Calculated properties

compound & space group & method & lowest q = 0 optical phonon frequency ν_opt (minus sign if imaginary) [cm⁻¹] \\
\hline
Cs2PdTeO6 & P-3m1 & SevenNet-0 (machine-learned potential) & 12.10 \\
Hf2TiAl3 & P6_3/mmc, hexagonal & PBEsol & 72.50 \\
In3Ga2PSb4 & Imm2, orthorhombic & PET-OMAD-S (machine-learned potential) & 34.98 \\
Pt5Cu6Zn & Immm, orthorhombic & PET-OMat-S (machine-learned potential) & 68.66 \\
Ta2Mo3 & P4/mmm, tetragonal & PBEsol & 49.92 \\
TaNb4Ge3 & I4/mcm, tetragonal & PBEsol & 83.04 \\
CoPt3 & P4/mmm, tetragonal & MEAM (force field) & 87.85 \\
Zr3RuO & Cmcm, orthorhombic & r2SCAN & 70.90 \\
Ru2CuAl3 & P4/nmm, tetragonal & SevenNet-l3i5 (machine-learned potential) & 86.96 \\
ZrCoGa2 & Cmcm & MACE-MPA-0 (machine-learned potential) & 104.0 \\
MnRh6Al5 & Cmmm, orthorhombic & PBEsol & 128.3 \\
AuSn2Sb & R-3m, rhombohedral & PET-OMat-S (machine-learned potential) & 76.61 \\
Sc3RhAl3Sn2 & P-62m & SevenNet-0 (machine-learned potential) & 76.06 \\
SrAgZnSi2 & I-4m2 & MACE-MPA-0 (machine-learned potential) & 61.51 \\
Sc2InN & P6_3/mmc, hexagonal & PBEsol & 62.73 \\
SrAuP & P-6m2, hexagonal & PBEsol & 95.34 \\
Mn2Rh6B & Fm-3m & PET-OMat-S (machine-learned potential) & 56.67 \\
Ni8Cu & I4/mmm & MEAM (force field) & 182.7 \\
MgCuP & P63mc & PET-MAD-S 1.6+D3(BJ) (machine-learned potential) & 128.3 \\
Mn3Sb2 & R-3m & SevenNet-l3i5 (machine-learned potential) & 92.40 \\
MgCrO3 & R-3, rhombohedral & MACE-MPA-0 (machine-learned potential) & 173.3 \\
Ti4AuAsN2 & P-6m2 & SevenNet-l3i5 (machine-learned potential) & 61.03 \\
Fe4NiAl5 & P4/mmm, tetragonal & MACE-MPA-0 (machine-learned potential) & 104.3 \\
CsRb4I5 & Immm & PET-OMat-S (machine-learned potential) & 21.29 \\